DFT results

formula; system; method; remark; isotropic component of the ¹⁷⁷Hf hyperfine tensor [MHz]; ¹⁷⁷Hf dipolar HFC A_dip (A∥ = A_iso + 2A_dip) [MHz]
monoclinic hafnium oxide; (Li(i) + Mg(Hf)) complex, charge 0, spin 1/2, about C1 symmetry, nucleus: Hf with 7 O at 2.03 to 2.23 Å, 2.18 Å from the atom with the most spin; r2SCAN on HSE06 geometries; "this charge is never the stable one; the isotropic part lacks core polarization"; -16.6; -0.64